- missing oxygen atom with 2 added hydrogen atoms near the interface of o-Hf0.5Zr0.5O2(100) on a-SiO2, depth into orthorhombic Hf0.5Zr0.5O2 from interface 1: 1.8 Å: HISS (remark: one site in one model; a metastable level in HSE06; the same calculation in HSE06 missed its lab check) Fermi energy, from the orthorhombic Hf0.5Zr0.5O2 VBM, at which charge states +1 and 0 are equally stable 2.33 eV